DD-PBE0 on HSE06 geometries predicts that substitutional Fe on the Y site in cubic Y2O3 (Ia-3, no. 206) (charge -2, spin 3/2, on the Y site with 6 O at a mean 2.28 Å, about C1 symmetry, nucleus: Y with 6 O at 2.25 to 2.36 Å, 3.2 Å from the atom with the most spin, mean of 2 alike) (remark: hardly checked against measurements for such a metal; the isotropic part lacks core polarization) has a ⁸⁹Y Fermi contact coupling a_iso of 5.88 MHz and an axial component b of the ⁸⁹Y hyperfine tensor (where A∥ = a + 2b) of 0.62 MHz.